Simulation summary

Compound & Symmetry & Functional & Remark & Result \\
\hline
LiRh3 & Imm2 & r²SCAN & not checked against measurements & λ 0.410; a-axis transport EPC constant 0.470; transport e-ph coupling strength in the b direction, λ_tr,b 0.421; c-axis transport electron–phonon coupling constant 0.438; Allen-Dynes logarithmic average phonon frequency 19.2 meV \\
Ni₂AuSn₄ & R3̄m & RPBE & not checked against measurements & λ 0.342; a-axis transport EPC constant 0.338; c-axis transport electron–phonon coupling constant 0.345; Allen-Dynes logarithmic average phonon frequency 10.8 meV \\